First-principles data

Calculations on rhombohedral ScIn3O6 (#155) (R32 configuration, 38% heteroatomic pairs) with SevenNet-l3i5+D3(BJ) (machine-learned potential) yield an energy relative to the R3 order of 0.478 meV/atom. Calculations on rhombohedral Li2SbAsO6 (#148) (R-3 configuration, 0% heteroatomic pairs) with PBEsol yield an energy relative to the R3 order of 27.45 meV/atom. Calculations on rhombohedral Ga3AlO6 (#155) (R32 configuration, 50% heteroatomic pairs) with MACE-MPA-0 (machine-learned potential) yield an energy relative to the R3 order of 7.265 meV/atom. With revPBE+D3(BJ), we obtain for InGa3O6 (R-3) (R-3 order with 12% unlike pairs) (remark: doubtful: it includes the strain energy of another functional's geometry) an energy relative to the R3 order of 3.212 meV/atom. Calculations on rhombohedral GaAl3O6 (#148) (R-3 configuration, 12% heteroatomic pairs) with PBE+D3(BJ) (remark: doubtful: it includes the strain energy of another functional's geometry) yield an energy relative to the R3 order of 1.687 meV/atom. With PBE+D3(BJ), we obtain for rhombohedral In3GaO6 (#148) (R-3 configuration, 12% heteroatomic pairs) (remark: doubtful: it includes the strain energy of another functional's geometry) an energy relative to the R3 order of 8.754 meV/atom. With LDA, we obtain for rhombohedral Zn2ZrTiO6 (#148) (R-3 configuration, 0% heteroatomic pairs) (remark: doubtful: it includes the strain energy of another functional's geometry) an energy relative to the R3 order of 14.56 meV/atom. With SevenNet-0+D3(BJ) (machine-learned potential), we obtain for rhombohedral ScIn2GaO6 (#148) (R-3 configuration, 0% heteroatomic pairs) an energy relative to the R3 order of -5.835 meV/atom. Calculations on rhombohedral Mg2TiSiO6 (#148) (R-3 configuration, 0% heteroatomic pairs) with PBEsol yield an energy relative to the R3 order of 1.391 meV/atom. With rigid-ion Morse (force field), we obtain for rhombohedral ScAl3O6 (#155) (R32 configuration, 38% heteroatomic pairs) an energy relative to the R3 order of -2.833 meV/atom. With PBEsol, we obtain for rhombohedral Sc3GaO6 (#148) (remark: doubtful: it includes the strain energy of another functional's geometry) an energy relative to the R3 order of -6.430 meV/atom. Calculations on TlInV2O6 (R-3) (R-3 order with 100% unlike pairs) with PBE0 (remark: doubtful: it includes the strain energy of another functional's geometry) yield an energy relative to the R3 order of 11.82 meV/atom.